Computed values

Q: What does r2SCAN give for TiPd5Al4 (P4/mmm)?
A: The volume dependence of the magnetic moment, ∂ln m/∂ln V is 1.87 and the bulk modulus B is 167 GPa.

Task: estimate the HSE06 result for Tc$_{3}$Se$_{4}$I (P2$_{1}$/c, #14).
Answer: theoretical band gap 1.45 eV

Task: estimate the r2SCAN+rVV10 result for CaInP (P4/nmm).
Answer: mean imaginary part of the interband dielectric function from 800 to 2500 nm 10

Task: estimate the r2SCAN result for NbW$_{3}$ (P4/mmm, #123).
Answer: Nb–W nearest-neighbor distance 2.77 angstrom and nearest-neighbour W–W distance 2.77 angstrom

Task: estimate the r2SCAN result for CaPdZnGe$_{2}$ (I$\bar{4}$m2, #119).
Answer: Re(ε) at 633 nm 1.4 and optical dielectric constant (imaginary part, 633 nm) 15

Q: What does r2SCAN give for Y4Ru3Ga (P4/mmm)?
A: The principal EFG component V$_{zz}$ at the Y site is -2.15 ×10²¹ V/m², the EFG asymmetry parameter η at the Y site is 0.29, the principal EFG component V$_{zz}$ at the Ga site is -1.14 ×10²¹ V/m², the EFG asymmetry parameter η at the Ga site is 0.00, the magnitude of e²qQ/h at the Ga site is 4.71 MHz and the max. NQR freq. (Ga) is 2.35 MHz.

Q: What does r2SCAN give for Sc$_{2}$AuAl$_{3}$ (R$\bar{3}$m, #166)?
A: The 3d-projected electron count per Sc site in the occupied bands is 1.9, the occupied Sc 3d band center relative to the Fermi level is -1.50 eV, the 5d-projected electron count per Au site in the occupied bands is 9.5, the occupied Au 5d band center relative to the Fermi level is -5.89 eV, the 3p-projected electron count per Al site in the occupied bands is 2.5 and the occupied Al 3p band center relative to the Fermi level is -3.43 eV.

Q: What does r2SCAN give for Gd$_{2}$RuAl$_{3}$ (P6$_{3}$/mmc, #194)?
A: The theoretical band gap is 0.00 eV.

Task: estimate the r2SCAN+SOC result for Y3Ag3ZrTe8 (R-3m).
Answer: r2SCAN gap with SOC 0.35 eV

Q: What does r2SCAN give for Y$_{4}$AgZnAl$_{2}$ (R$\bar{3}$m, #166) (remark: metallic, and in good metals electrons carry most of the heat)?
A: The B/G is 1.69, the v$_{l}$ is 4.86 km/s, the sound velocity v$_{T}$ (shear mode) is 2.80 km/s, the v$_{m}$ is 3.11 km/s, the characteristic Debye temperature Θ is 322 K and the κ$_{min}$ is 0.71 W m⁻¹ K⁻¹.

Q: What does r2SCAN give for ZrPd$_{4}$Zn$_{2}$In (P4/mmm, #123)?
A: The mean atomic volume is 16.0 Å³/atom.

Task: estimate the HSE06 result for Ag2ThF6 (Immm).
Answer: theoretical minimum direct band gap 4.29 eV, theoretical band-gap energy (incl. SOC) 4.20 eV and theoretical smallest direct gap including spin–orbit coupling (SOC) 4.20 eV

Task: estimate the r2SCAN+rVV10 result for Ag$_{2}$SnSbTe$_{4}$ (P2/m, #10).
Answer: elastic stiffness C44 34.0 GPa, elastic stiffness C55 31.6 GPa, elastic stiffness C66 23.0 GPa, elastic stiffness C15 -11.3 GPa, elastic stiffness C25 10.9 GPa and elastic stiffness C35 -3.2 GPa

Q: What does r2SCAN+rVV10 give for Tl$_{2}$CdCl$_{4}$ (Pbam, #55)?
A: The splitting of the top two valence bands is 0.00 eV.

Task: estimate the r2SCAN result for Cu$_{2}$NiSnSe$_{4}$ (P1, #1).
Answer: average QTAIM charge of Cu 0.44 e, average QTAIM charge of Ni 0.59 e, average QTAIM charge of Sn 1.19 e and average QTAIM charge of Se -0.66 e

Task: estimate the r2SCAN result for ZnIn12Bi3 (P4/mmm).
Answer: Zn 3d contribution to N(E$_{F}$) in states per eV per Zn atom 0.004, In 5s contribution to N(E$_{F}$) in states per eV per In atom 0.13, In 5p contribution to N(E$_{F}$) in states per eV per In atom 0.29, Bi 6s contribution to N(E$_{F}$) in states per eV per Bi atom 0.057 and Bi 6p contribution to N(E$_{F}$) in states per eV per Bi atom 0.44